Simulation summary

[r²SCAN+rVV10] C20H44Li2N4 [P-1], (10-1) facet, terminated by H (out of C2H3), with H, H, CH, H, H, C2H2 (out of C2H3) and H beneath: surface energy σ = 0.10 J/m^2
[r²SCAN] WMo3 [Cmcm], (010) facet, WMo3-terminated, with WMo3 beneath: surface energy σ = 3.14 J/m^2